formula; case; theory; remark; quadrupole coupling C_Q of ¹⁷O [MHz]
a-InGaZnO₄ at a low density of 5.24 g/cm³; "O atom (bonded to 2 Ga and 1 Zn; 3.30 Å from the defect) at interstitial H (charge -1; as H on metal; nearest metals Zn at 1.6 Å, In at 2.0 Å, Ga at 2.9 Å, Ga at 3.1 Å and In at 3.3 Å)"; LAK on r²SCAN geometries; "such values missed their lab check; a learned potential made the glass; usually not the lowest form at this charge"; 5.33